Calculated properties

## phosphorus trifluoride (space group R3m)
BSE on r²SCAN results
P K-edge linear dichroism: 1.88 Mb
E_CBM − E_peak for the first P K-edge XANES peak (BSE): 6.8 eV